MoSeTe (space group P63mc), two-dimensional crystal, thickness of 5 layers; PBE+D3(BJ); cleavage energy: 0.70 J/m²
Sc3In2N5 (space group I4/mmm), (110) surface, 6.9 Å film; r2SCAN; ionization potential (IP): 4.21 eV
AlBN2 (space group P3m1), Si_B (site 1 of 4), with 25% silicon; r2SCAN; calculated maximum gap around the Fermi energy: 3.030 eV; calculated ε(lowest unoccupied) − ε(highest occupied): 0.321 eV
BiCuOTe (space group P4/nmm); PET-OMAD-S (machine-learned potential); atomic volume: 19.1 Å³ per atom
Sn3Zn2HgP6 (space group P-4m2), Ga_Sn (site 2 of 2), 1/6 substitution; HSE03 (remark: doubtful: a missing or small moment may come from starting with too little spin, or none); net spin magnetization integrated over the cell: 0.000 Bohr magnetons; maximum site-projected spin moment: 0.000 Bohr magnetons
C15b Ni4MgCa, Cu_Ni, 1/16 substitution; revTPSS (remark: doubtful: it includes the strain energy of another functional's geometry); substitution energy E_sub: 0.05 eV
Al2CuRu (110) surface (space group P4/mmm), 4.3 Å thick film; PBE; work function: 4.69 eV
Na3As-type sodium antimonide, Ca_Na (11-fold site), 1/18 substitution; PBE; substitution energy E_sub: 0.03 eV
Co2YLaO6 (space group R32); PBEsol (remark: doubtful: it includes the strain energy of another functional's geometry); formation energy: -2.30 eV/atom
SnCdTl2Te4 (100) surface (space group I-42m), 8.7 Å thick film; r2SCAN+rVV10 (remark: doubtful: it includes the strain energy of another functional's geometry); surface energy γ: 0.30 J/m²
Nb3CN2 (001) surface (space group Immm), 9.4 Å thick film; PBEsol; work function: 3.49 eV
Mg2ZnO3 (space group I4/mmm), (001) surface, 12.7 Å film; PBEsol; mean distance to the closest neighbouring atom: 2.099 Å; film thickness measured between the outermost atomic centers: 10.65 Å; shortest interatomic distance d_min: 2.073 Å
Ga2NP (11-20) surface (space group P3m1), 7.0 Å thick film; r2SCAN; ionization potential (IP): 5.52 eV
SrLiSbS3 (space group P21/c), Ni_Li, 1/4 substitution; PBE; a-axis length: 6.017 Å; lattice parameter b: 12.38 Å; lattice constant c: 7.914 Å; mean dopant-site bond length (CN = 4): 2.327 Å; relative variation of the volume per atom: -1.895 %
C2Si (space group P3m1); PBE; a-axis length: 2.944 Å; lattice constant c: 7.221 Å; volumetric mass density: 3.193 g/cc; mean distance to the closest neighbouring atom: 1.727 Å; shortest interatomic distance d_min: 1.540 Å
alpha-SnO (space group P4/nmm), Sb substituting for Sn, 1 in 16; PBE+D3(BJ); electronic density of states near the Fermi level (within about 0.4 eV): 0.067 states/eV per atom